PET-OMAD-S (machine-learned potential) run on Sn3GeSi2N8 (C2), +0.8% uniaxial strain along [010] finished: strain energy Es = 0.323 meV/atom, uniaxial stress (tension positive) = 1.008 GPa